Calculated properties

Crystal & Case & Theory & Remark & Contrib. of named motion to band [%] \\
\hline
amorphous SiO$_{2}$ surface carrying 4.1 × 10¹⁴ OH/cm² & band of the rock of CH3 bonded to Si (mixed with the symmetric Si-O stretch of O bonded to two Si; the 2nd highest in wavenumber of 3 such; 2 modes per cell) at the reacting site after the step O-H* + O-SiMe2(NMe2)* → (O)2SiMe2* + HNMe2 (earlier: SiMe2(NMe2)2 binds at O-H and loses NMe2 as HNMe2), 1.5 nm² per periodic cell & r2SCAN+rVV10 & one small patch, and a learned potential made the glass; the product may have lower forms & 51 \\